Computed values

compound  space group  functional  result
Sc2Co4SnGe  P4/nmm  DFT (PBEsol)  magnetization M 0.26 μ_B/atom
PSiTi  P4/nmm  DFT (r2SCAN)  electronic density of states near the Fermi level (within about 0.2 eV) 0.329 states/eV per atom
Ba2O9SrZr3  Cmm2  SevenNet-l3i5 (machine-learned potential)  minimum optical phonon frequency ω_min at the Γ point (imaginary modes negative) -42.66 1/cm
C6H6AlIO2  P-1  HSE03  computed lowest direct bandgap 3.949 eV